Computed values

compound, symmetry, case, functional, remark, strain energy per atom [meV per atom]
B11 TiAu, P4/nmm, -2% biaxial strain in the (001) plane, DFT-LDA, doubtful, 7.222